{"compound": "EtI adsorbed on amorphous SiO2 with 4.1 Si-CH3 per nm²", "system": "coverage 0.69 per nm², intact", "method": "r2SCAN+rVV10", "remark": "not checked against measurements; one small patch, and a learned potential made the glass", "adsorption energy (negative if bound) [eV]": -0.50}
{"compound": "SiF4 adsorbed on Si(100)-(2×1), with one Cl on each dimer atom", "system": "coverage 0.85 per nm², intact", "method": "rev-vdW-DF2//r2SCAN+rVV10", "remark": "not checked against measurements", "adsorption energy (negative if bound) [eV]": -0.13}
{"compound": "NF3 adsorbed on amorphous HfO2 with 6.7 OH per nm²", "system": "coverage 0.84 per nm², intact", "method": "rev-vdW-DF2//r2SCAN+rVV10", "remark": "not checked against measurements; one small patch, and a learned potential made the glass", "adsorption energy (negative if bound) [eV]": -0.32}
{"compound": "AlMe2Cl adsorbed on hydroxylated α-Al2O3(0001), with 15.3 bridging OH per nm²", "system": "coverage 0.73 per nm², intact", "method": "r2SCAN+rVV10", "remark": "not checked against measurements; counts from the monomer, though the vapour can be largely dimers", "adsorption energy (negative if bound) [eV]": -2.02}
{"compound": "SiH4 on Mo(110) with 10.7 preadsorbed Si atoms per nm²", "system": "cell cross-section 1.12 nm^2", "method": "RPBE//rev-vdW-DF2", "remark": "the same calculation in rev-vdW-DF2 missed its lab check on clean surfaces", "adsorption energy (negative if bound) [eV]": 0.15}
{"compound": "ZrCp(NMe2)3 adsorbed on β-Si3N4(0001) with 6.0 F and 6.0 NH per nm²", "system": "molecular adsorption, coverage 0.67 nm⁻²", "method": "r2SCAN+rVV10", "remark": "not checked against measurements", "adsorption energy (negative if bound) [eV]": -0.73}
{"compound": "ZrCl4 adsorbate on dimerized Si0.5Ge0.5(100), 2×1 reconstruction, every dimer atom carrying exactly one Cl", "system": "molecular adsorption, coverage 0.82 nm⁻²", "method": "r2SCAN+rVV10", "remark": "not checked against measurements; one random arrangement of the alloy", "adsorption energy (negative if bound) [eV]": -0.36}
{"compound": "Al(acac)(CH3)2 on the Rh(111) surface", "system": "acac: acetylacetonate", "method": "RPBE//rev-vdW-DF2", "remark": "the same calculation in rev-vdW-DF2 missed its lab check; a bond is so stretched that an adsorbate may be little more than its pieces; some starts fell apart, so it may be short-lived", "adsorption energy (negative if bound) [eV]": 0.54, "formation energy (against Al(s), CH4(g), H2O(g) and H2(g)) [eV]": 6.33}
{"compound": "HN(CH3)2 adsorbed on Si/Ti-terminated C54-TiSi2(131) (axes a < b < c)", "method": "r2SCAN+rVV10//rev-vdW-DF2", "remark": "the same calculation in rev-vdW-DF2 missed its lab check", "adsorption energy (negative if bound) [eV]": -1.80, "formation energy (against CH4(g), NH3(g) and H2(g)) [eV]": 0.31}
{"compound": "iPrOH adsorbed on bare NiSi(010), in the setting Pnma, whose b is the shortest axis", "system": "coverage 0.89 per nm², intact", "method": "vdW-DF2", "remark": "not checked against measurements; the thin slab distorts; the surface is metastable, as it has a lower form", "adsorption energy (negative if bound) [eV]": -0.69}
{"compound": "SiH4 adsorbed on GaN(0001), with three F for every four top Ga atoms", "system": "coverage 0.95 per nm², intact", "method": "ωB97M-V//r2SCAN+rVV10", "remark": "not checked against measurements; the slab has an unscreened polarization field; at best metastable, as a reacted form is lower in r2SCAN+rVV10; a bond of the surface opens", "adsorption energy (negative if bound) [eV]": -0.74}
{"compound": "HI adsorbed on Si-terminated IrSi(011) (axes b < a < c)", "method": "RPBE//rev-vdW-DF2", "remark": "the same calculation in rev-vdW-DF2 missed its lab check; some starts fell apart, so it may be short-lived", "adsorption energy (negative if bound) [eV]": 0.12}
{"compound": "EtSH adsorbed on bare θ-TaN(0001), ending in Ta", "system": "molecular adsorption, coverage 1.12 nm⁻²", "method": "r2SCAN+rVV10", "remark": "this method missed its lab check; the surface is metastable, as it has a lower form; at best metastable, as a reacted form is lower in r2SCAN+rVV10", "adsorption energy (negative if bound) [eV]": -2.46}
{"compound": "NH2 adsorbed on monolayer MoS2 (freestanding)", "system": "molecular adsorption, coverage 0.72 nm⁻²", "method": "r2SCAN+rVV10", "remark": "not checked against measurements", "adsorption energy (negative if bound) [eV]": -0.18}
{"compound": "H2S-adsorbed hydroxylated m-ZrO2 (-111) surface, 4.5 bridging OH groups/nm²", "system": "molecular adsorption, coverage 0.75 nm⁻²", "method": "RPA@PBEsol//r2SCAN+rVV10", "remark": "not checked against measurements; at best metastable, as a reacted form is lower in r2SCAN+rVV10", "adsorption energy (negative if bound) [eV]": -0.59}
{"compound": "atomic bromine on the bare germanium (100) surface with p(2×2) tilted dimers", "system": "surface coverage 0.78 /nm²", "method": "HSE06-D3//r2SCAN+rVV10", "remark": "the same calculation in r2SCAN+rVV10 missed its lab check", "adsorption energy (negative if bound) [eV]": -3.00, "adsorption energy (against half a free Br2 molecule) [eV]": -1.85}
{"compound": "CuCl adsorbed on Al-terminated θ-CuAl2(001) precovered with 15.7 Al per nm²", "system": "cell cross-section 1.46 nm^2", "method": "rev-vdW-DF2", "remark": "this method missed its lab check on clean surfaces; the surface itself rearranges; an adsorbed state may be short-lived; it may split as it lands", "adsorption energy (negative if bound) [eV]": -3.52}
{"compound": "MoF4* on Si-terminated t-MoSi2(112)", "method": "r2SCAN+rVV10//rev-vdW-DF2", "remark": "the same calculation in rev-vdW-DF2 missed its lab check; some starts fell apart, so it may be short-lived", "adsorption energy (negative if bound) [eV]": -3.36, "formation energy (against Mo(s), HF(g) and H2(g)) [eV]": -3.36}
{"compound": "atomic S adsorbed on bare CoSi2(111), ending in a Si-Co-Si trilayer", "system": "coverage 0.91 per nm²", "method": "vdW-DF2", "remark": "not checked against measurements; a bond of the surface opens", "adsorption energy (negative if bound) [eV]": -3.47}
{"compound": "SiH3N(CH3)2* on Si-terminated t-WSi2(112)", "method": "RPBE//rev-vdW-DF2", "remark": "the same calculation in rev-vdW-DF2 missed its lab check", "adsorption energy (negative if bound) [eV]": -0.24, "formation energy (against CH4(g), NH3(g), SiH4(g) and H2(g)) [eV]": 1.89}
{"compound": "atomic F adsorbed on bare anatase TiO2(101)", "system": "surface coverage 0.86 /nm²", "method": "HSE06-D3//r2SCAN+rVV10", "remark": "not checked against measurements", "adsorption energy (negative if bound) [eV]": -1.54, "adsorption energy (against half a free F2 molecule) [eV]": -0.76}
{"compound": "atomic nitrogen on the ruthenium (0001) surface with all fcc hollow sites occupied by hydrogen", "system": "surface coverage 0.99 /nm²", "method": "r2SCAN+rVV10", "remark": "not checked against measurements; at best metastable, as a reacted form is lower in r2SCAN+rVV10; a bond of the surface opens", "adsorption energy (negative if bound) [eV]": -4.06, "adsorption energy (against half a free N2 molecule) [eV]": 0.74}
{"compound": "ZrCp(NMe2)3 adsorbed on bare Ni(111)", "system": "coverage 1.20 per nm², intact", "method": "r2SCAN+rVV10", "remark": "this method missed its lab check", "adsorption energy (negative if bound) [eV]": -2.50}
{"compound": "HF adsorbate on a fluorinated wurtzite-type ZnO(10-10) slab, 11.9 F atoms/nm²", "system": "molecular adsorption, coverage 0.75 nm⁻²", "method": "rev-vdW-DF2//r2SCAN+rVV10", "remark": "not checked against measurements; the surface is metastable, as it has a lower form; at best metastable, as a reacted form is lower in r2SCAN+rVV10", "adsorption energy (negative if bound) [eV]": -0.41}